{"formula": "monoclinic ZrO2", "sg": "P21/c", "case": "C on O's site next to Mg on Zr's site, charge 0, spin 1, on the O site with 3 Zr at a mean 2.09 Å, about C1 symmetry, nucleus: Zr with 6 O at 2.04 to 2.32 Å and 1 C at 2.52 Å, 2.52 Å from the atom with the most spin", "xc": "HSE06", "remark": "the isotropic part is numerically unsure by about 3 MHz; the isotropic part lacks core polarization", "isotropic ⁹¹Zr HFCC [MHz]": -30.5}